Computed values

A15 AlNb3 [No. 223], As atom occupying a Nb lattice site, 1 in 24 by SOGGA => average DOS within approximately ±0.4 eV of the Fermi level 1.047 states/eV per atom
hexagonal SnAl5Ca2Sr3 [No. 187], neutral Ca-site vacancy, 33-atom cell by HSE06 => average DOS within approximately ±0.4 eV of the Fermi level 0.385 states/eV per atom
orthorhombic Cs4Ag2PBi [No. 38], neutral Ag-on-Bi antisite defect, 32-atom cell by r2SCAN => average outward displacement of the defect's nearest neighbors 0.298 Å, largest atomic shift in the host crystal 0.473 Å
hexagonal Cu4Sc3Si2(10-10) slab [No. 189], 16.4 Å film by PBEsol => γ_surf 1.98 J m-2
hexagonal Zr3HfN4 [No. 187], neutral Hf-on-Zr antisite defect (site 2 of 2), 32-atom cell by HSE06 => average DOS within approximately ±0.4 eV of the Fermi level 0.204 states/eV per atom
tetragonal RhMnZr2 [No. 123] by PBEsol => C33 300.4 GPa, C44 47.14 GPa, Poisson's ratio (Voigt–Reuss–Hill average) 0.340, polycrystalline longitudinal elastic wave velocity vl 5.506 km/s, S-wave velocity of the polycrystalline material 2.711 km/s, Debye temperature from elastic wave velocities 357.4 K
Y8CP3S4 [R-3m], neutral Y interstitial, 32-atom cell by HSE06 => average DOS within approximately ±0.4 eV of the Fermi level 0.306 states/eV per atom
hexagonal GaCr3C2 [No. 194] by PBEsol+DMFT => long-time d-shell moment in the paramagnet (maximum over sites) 0.531 μB, largest instantaneous d-shell moment m_inst 1.979 μB
Rb4IrO4 [C2/m], (010) surface, 12.9 Å film by LDA => maximum site-projected spin moment 1.470 μB
trigonal NbTaSi3C5 [No. 156], neutral Ta-on-Nb antisite defect, 40-atom cell, from the pure elements by PBEsol => defect formation enthalpy ΔHf -0.15 eV
triclinic V3Nb2TiN6 [No. 1] by r2SCAN => average DOS within approximately ±0.4 eV of the Fermi level 0.542 states/eV per atom
orthorhombic CdPb2Te3(001) slab [No. 71], 19.9 Å film by PBEsol => electron affinity χ 4.23 eV
trigonal Ir5Ru7 [No. 156], Co atom occupying a Ru lattice site (site 4 of 7), 14.3% Co by r2SCAN-L => average DOS within approximately ±0.4 eV of the Fermi level 0.982 states/eV per atom, spin polarisation near the Fermi level 0.85 %, cell spin magnetic moment 1.367 μB, maximum site-projected spin moment 1.395 μB
vacancy-ordered double perovskite ZrRb2Cl6, neutral Zr-site vacancy, 36-atom cell by mBEEF => cell spin magnetic moment 4.001 μB, maximum site-projected spin moment 0.495 μB
tetragonal Cd7S5Se2 [No. 119], neutral Se self-interstitial, 28-atom cell, from the pure elements by GAM (remark: doubtful: it includes the strain energy of another functional's geometry) => defect formation enthalpy ΔHf 2.48 eV
SrIr2In2 [P4/nmm], (100) surface, 6.7 Å film by HSE06 => E_vac − EF 3.64 eV